First-principles data

TASK gives a Se vacancy with added 2 H near the interface of amorphous HfO2 on monolayer WSe2 (1.6 Å into the monolayer WSe2 from interface 1) (remark: one site in one model; one charge is only metastable; the same calculation in HSE06 missed its lab check) a transition level above valence band of monolayer WSe2 (-1/-2) of 1.61 eV, a transition level above valence band of monolayer WSe2 (-2/-3) of 1.88 eV and a transition level above valence band of monolayer WSe2 (-3/-4) of 2.44 eV.